[r2SCAN+rVV10] Gd-substituted wurtzite GaN (8.33% cation-site substitution), (0001) film biaxially strained by -1%, one Ga44Gd4N48 SQS, P reversal in 48 f.u., lowest path found, path unconstrained (remark: 4f levels left out): V‡ per cation site = 23.83 Å3, axial ratio c/a at the transition state = 1.675, calculated bandgap energy (at the transition state) = 2.22 eV
[ωB97M-V//ωB97X-D3(BJ)] the gas-phase dissociation SiCl2(NH2)⁻ → SiCl(NH2) + Cl⁻ (remark: not checked against measurements): dissociation energy at 0 K = 1.34 eV
[DFT-HSE06] cubic yttrium sesquioxide, point defect V_O, charge -1, spin 1/2, about C1 symmetry, nucleus: Y with 5 O at 2.23 to 2.33 Å, 3.55 Å from the atom with the most spin: net spin within the atom's Voronoi cell = -0.026 electrons, s-orbital spin population in the atom's PAW sphere = -0.003 electrons, p-orbital spin population in the atom's PAW sphere = -0.009 electrons, d-orbital spin population in the atom's PAW sphere = -0.007 electrons
[B3LYP-D4/C-PCM] aqueous cleavage of the Ge-O bond of Ge(GeH3)3-OH (a cluster model of germanium) by F⁻, 3 added explicit waters, c(etchant) = 1 mol/L, along the associative path (remark: this method missed its lab check): Gibbs free energy at 25 °C of the upper point relative to the lower point (points taken from the ωB97M-V barrier) = 76.5 kJ mol⁻¹
[rev-vdW-DF2] CH2CH adsorbed on Al/Sc-terminated Al3Sc(111) (remark: this method missed its lab check): formation energy relative to CH4(g) and H2(g) = 2.00 eV
[ωB97X-D3(BJ)] gaseous GaH2Cl, name: chlorodihydridogallium: zero-point energy E_ZP = 0.399 eV
[a mean-field microkinetic model on rev-vdW-DF2 (worse than guessing on published processes)] thermal ALD of Ir on Ir(111) from Ir(EtCp)(cod), then NH3, doses: 10 Pa for 2 s then 100 Pa for 10 s, with 5 s purges, cod: 1,5-cyclooctadiene (remark: this model missed its lab check; the model has no sink for the precursor's carbon, so any that stays limits growth; rests on which adsorbates are assumed to crowd each other; the precursor may go on decomposing, so the real window may end far lower; the film may be impure): lower limit of the ALD temperature window (scanned from 50 to 400 °C) = 375 °C
[DFT-r2SCAN] c-boron monophosphide, point defect H_i: N_unpaired (q = +1) = 0.0, N_unpaired (q = 0) = 1, N_unpaired (q = -1) = 0.0
[HSE06 on r2SCAN geometries] amorphous In-Ga oxide (In:Ga = 1:2), O atom (bonded to 1 In and 2 Ga; 3.16 Å from the defect) at an O vacancy (charge 0; the missing O was bonded to 2 In and 1 Ga; nearest metals Ga at 1.6 Å, In at 1.9 Å, In at 2.4 Å, Ga at 3.0 Å and Ga at 3.4 Å) (remark: such values missed their lab check; a learned potential made the glass): ¹⁷O quadrupole coupling constant (C_Q) = 5.06 MHz
[ωB97M-V//PBE0-D3(BJ)] gas-phase reaction SnPhCl3 → SnCl3 + Ph (remark: not checked against measurements): bond dissociation energy at 298 K (as an enthalpy) = 320.2 kJ mol⁻¹, reaction Gibbs free energy at 298 K and 1 bar = 267 kJ mol⁻¹, reaction Gibbs free energy at 500 K and 1 bar = 229 kJ mol⁻¹, reaction Gibbs free energy at 700 K and 1 bar = 192 kJ mol⁻¹
[DD-PBE0] interstitial H in amorphous Ga-Zn oxide (Ga:Zn = 5:1), Fermi level at the conduction band minimum, against ½H2 (remark: a learned potential made the glass; not checked against measurements; some of its traps are shallow in r2SCAN, and may ionise in a larger cell): formation energy spread (1σ) over sites at charge -1 = 0.29 eV
[scalar-relativistic r2SCAN] free pair of neutral aluminum and osmium atoms, vs. E_cm, classical scattering on the repulsive part of V(r), lowest state found (remark: not checked against measurements): momentum transfer cross-section σ_mt at a collision energy of 100 eV = 3.83 Å², momentum transfer cross-section σ_mt at a collision energy of 300 eV = 2.36 Å², momentum transfer cross-section σ_mt at a collision energy of 1000 eV = 1.23 Å², momentum transfer cross-section σ_mt at a collision energy of 3000 eV = 0.622 Å²
[HSE06 on r2SCAN geometries] amorphous In-Zn-O with In:Zn = 1:3, In atom (bonded to 6 O; 3.28 Å from the defect) at an O vacancy holding one H (charge +1; as H on metal; the missing O was bonded to 1 In and 3 Zn; nearest metals Zn at 1.9 Å, Zn at 1.9 Å, Zn at 2.5 Å, In at 2.7 Å and In at 3.3 Å) (remark: such values missed their lab check, which had only other elements; a learned potential made the glass; the structure isn't a minimum in HSE06; the sign means little, as η is near 1): indium-115 quadrupolar coupling C_Q = 165 MHz
[DFT-PBEsol] Re2Al in the amorphous state, liquid-quenched (remark: not fully relaxed; a learned potential made the glass): mass density = 14.8 g/cm³, volume change from the I4/mmm crystal with as many atoms (uncertain by 0.5 points or more) = 5.9 %
[r2SCAN molecular dynamics] initially clean Cu(111) with 1.5 Br atoms added per nm², recoil ejection of Br from the surface, bromine at the very top of the slab, attached through 3 Br–Cu bonds, recoiling perpendicularly outward, 0 K, 0.66 nm² cell (remark: not checked against measurements): est. post-escape outward K.E. of Br (recoil energy 3.488 eV) = 0.12 eV, est. post-escape outward K.E. of Br (recoil energy 4.802 eV) = 1.48 eV
[DFT-PBEsol] anatase TiO2 with 1 Lu for Ti and 1 interstitial H in 8 formula units, lowest arrangement found, stress-free, space group Cm, the ideal anatase cell's axes a ≤ b (remark: the same calculation in PBEsol on the r2SCAN+rVV10 structure missed its lab check): electronic contribution to the permittivity along a = 5.95, electronic dielectric constant ε_∞ along b = 6.25, clamped-ion dielectric constant in the c direction = 5.66
[B2GP-PLYP-D3(BJ)//ωB97X-D3(BJ)] gaseous Fe(CO)4(CNMe), name: tetracarbonyl(methyl isocyanide)iron (remark: not checked against measurements; the double hybrid and the other functionals disagree; spin-contaminated): AEA to a weakly bound anionic complex of fragments = -1.12 eV
[a collision-limit estimate on PBE0-D3(BJ)] gas-phase reaction BMe2(OH) → BMe2 + OH (remark: not checked against measurements): maximum possible log10 k∞ at 200 °C, k∞ in s⁻¹ = -48.1, maximum possible log10 k∞ at 300 °C, k∞ in s⁻¹ = -36.4, maximum possible log10 k∞ at 400 °C, k∞ in s⁻¹ = -28.2
[rev-vdW-DF2] reaction Ru(cod)(CO)* → Ru(CO)* + cod* on Ru(0001), cod: 1,5-cyclooctadiene (remark: this method puts whole depositions too far uphill): reaction energy at infinite separation of the adsorbed species = 0.23 eV
[r2SCAN+rVV10] a-Al2O3/a-InGa3Zn2O8 interface with a nearby oxygen vacancy, 0.8 Å into the amorphous InGa3Zn2O8 from interface 2, total charge 0, reaction: the O vacancy + H2 → 2 H on its cations (remark: one path at one site in one model; not checked against measurements): transition-state energy relative to the isolated neutral site and gas-phase H2 = 0.73 eV, relative energy of the final state (zero: separated neutral site and H2 gas molecule) = -0.63 eV
[harmonic transition-state theory on RPBE//rev-vdW-DF2] reaction CH2N* → HCN* + H* on Si-terminated ZrSi2(021) (axes c < a < b): log10 of the forward rate constant in s⁻¹ at 200 °C = 0.8, log10 of the forward rate constant in s⁻¹ at 300 °C = 2.9, log10 of the forward rate constant in s⁻¹ at 400 °C = 4.4, log₁₀(k_−1/s⁻¹), reverse step, per site with θ = 1 for each reacting adsorbate, T = 300 °C = 4.8
[r2SCAN+rVV10] cation–anion codoped Pca2₁ Hf0.5Zr0.5O2 (Gd on 6.25% of cation sites, F on 3.12% of anion sites), zero stress, one Hf15Zr15Gd2O62F2 SQS supercell, coherent switching path through the t-phase (remark: not checked against measurements): ferroelectric switching barrier = 59.6 meV per formula unit, ΔE between final and initial polarization states, E_final − E_initial, with dopants kept on their original sites = 14.0 meV per formula unit, half the switched polarization along c = 50.2 μC/cm²
[DFT-HSE06] cubic diamond (carbon), point defect Y_C, minimum-energy configuration at every charge state (remark: the spin is unsure): charge-state transition level (0/+) referenced to the VBM = 1.16 eV, rate of change with pressure of E_T − E_V for the (+1/0) level = 1 meV/GPa, pressure coefficient of E_C − ε(+1/0) = 4 meV/GPa
[rev-vdW-DF2//r2SCAN+rVV10] HCl on GaN(0001), top Ga atoms three-quarters NH2-terminated and one-quarter NH3-terminated, not dissociated, surface concentration 0.95E14 cm-2 (remark: not checked against measurements; the slab has an unscreened polarization field; at best metastable, as a reacted form is lower in r2SCAN+rVV10): ΔE_ads (negative means binding) = -0.13 eV
[r2SCAN+rVV10] gaseous trimethoxy(phenyl)silane (SiPh(OMe)3), C atom (bonded to H and 2 C; C-C 1.39 to 1.40 Å; one of 2 alike), free molecule: interatomic distance between bonded C and H atoms = 1.08 Å
[ωB97M-V//r2SCAN+rVV10] amorphous SiO2 with 4.1 OH per nm², reaction Ru(acac)2(CO)2 → Ru(acac)2(CO)* + CO (Ru(acac)2(CO)2 = bis(acetylacetonato)dicarbonylruthenium) at a full inhibitor layer of (dimethylamino)trimethylsilane (bound by SiMe3(NMe2) + H* → SiC3H9* + C2H7N; 2.8 per nm²), 1.45 nm² cell (remark: not checked against measurements; one patch of a glass that a learned potential made; the slab has a lower form): final-state energy with products adsorbed, relative to reactants at infinite separation = 1.23 eV
[r2SCAN+rVV10] O adatom on free-standing monolayer GeSe (puckered) (remark: the same atoms are lower as another defect; one charge is never the lowest in HSE06 (negative U); such values missed their lab check): charge-state transition level (-/0) referenced to the VBM = 1.20 eV, charge-state transition level (-/0) under the CBM = 0.41 eV, absolute (0/-1) transition level (vacuum level = 0) = -3.79 eV
[transition-state theory on HSE06-D3(BJ)//r2SCAN+rVV10] a-TiO2 (4.1 OH/nm²), reaction O-H* + HfCp(OMe)3 → O-Hf(C5H5)(OMe)2* + MeOH (HfCp(OMe)3 = (cyclopentadienyl)trimethoxohafnium), 1.46 nm² supercell, gas pressure 10 Pa (remark: r2SCAN+rVV10 missed its lab check on sticking probabilities; one patch of a glass that a learned potential made; with estimated vibrations): log10 of the net rate per site in s⁻¹ at 150 °C, ignoring competing reactions = 4.1, log10 of the net rate per site in s⁻¹ at 250 °C, ignoring competing reactions = 4.1, log10 of the net rate per site in s⁻¹ at 350 °C, ignoring competing reactions = 4.1, log10 of the net rate per site in s⁻¹ at 450 °C, ignoring competing reactions = 4.0
[DFT-r2SCAN] InGaZnO4 (amorphous), Zn atom (bonded to 4 O; 3.72 Å from the defect) at interstitial H (charge -1; as a hydroxyl; nearest metals Zn at 2.4 Å, Ga at 2.5 Å, Ga at 2.5 Å, In at 2.7 Å and Zn at 3.2 Å) (remark: not checked against measurements; a learned potential made the glass; metals trap two of the electrons, and in HSE06 such forms are almost never as stable as charge +1; includes a lasting rearrangement of the glass; without the cell's charged background, about 0.2 eV higher per unit of positive charge; with the core hole its sign may differ): ΔE_B(Zn 1s, initial state) with respect to the pristine-film Zn average = -0.64 eV, Zn 1s binding energy shift without final-state effects, relative to the same atom in the absence of the defect = -0.43 eV
[r2SCAN+rVV10//rev-vdW-DF2] SiHCl surface species on an MoSi2(112) slab (tetragonal, Si-terminated) (remark: the same calculation in rev-vdW-DF2 missed its lab check): formation energy E_f with respect to gaseous SiH4, HCl and H2 = -1.57 eV
[harmonic transition-state theory on RPBE//rev-vdW-DF2] the reaction cyclo[BBB]* → BBB* on Mo(321): log10 of the forward rate constant in s⁻¹ at 200 °C = 11.8, log10 of the forward rate constant in s⁻¹ at 300 °C = 12.1, log10 of the forward rate constant in s⁻¹ at 400 °C = 12.3, log₁₀ of the backward rate constant k_b (s⁻¹) at 300 °C = 9.4
[PBE0-D3(BJ)//ωB97X-D3(BJ)] the gas-phase dissociative ionization e⁻ + Mo(O)MeCl → Mo(O)Me + Cl⁺ + 2 e⁻ (remark: not checked against measurements): thermodynamic energy threshold E_thr at 0 K = 17.60 eV